First-principles data

Formula, System, Functional, Remark, Energy of the doublet relative to the quartet [kJ/mol]
gaseous Co(SiClF2)(tmeda)Cl, tmeda: tetramethylethylenediamine, r²SCAN-D4//ωB97X-D3(BJ), -, 20.1
gaseous Ir(CH3C(O)O)F5, -, PW6B95-D3(BJ)//ωB97X-D3(BJ), "the doublet is spin-contaminated, so the true gap may be twice this; strong spin-orbit coupling is left out", 22.6
gaseous Rh(CH3C(O)O)F5, -, ωB97M-V//ωB97X-D3(BJ), "the doublet is spin-contaminated, so the true gap may be twice this", 4.2